We ran PBEsol on HSE06 geometries on a pair made of lithium at the gallium position and arsenic at the nitrogen position (Li_Ga–As_N) in wurtzite gallium mononitride [P6_3mc, no. 186] (charge +1, spin 1/2, about C1 symmetry, nucleus: Ga with 4 N at 1.91 to 2.26 Å and 1 Li at 2.51 Å, 4.02 Å from the atom with the most spin) (remark: a lower, rearranged state exists) and found that its ⁶⁹Ga quadrupole coupling constant is 52.4 MHz and its spin density integrated over the atom's Voronoi cell is 0.006 electrons.
We ran PBEsol on HSE06 geometries on Re on Ga's site in beta-Ga2O3 [C2/m] (charge +3, spin 1/2, on the Ga site with 6 O at a mean 2.00 Å, about Cs symmetry, nucleus: Ga with 4 O at 1.80 to 1.99 Å, 3.44 Å from the atom with the most spin) and found that its ⁶⁹Ga quadrupole coupling constant is 48.2 MHz and its spin density integrated over the atom's Voronoi cell is 0.000 electrons.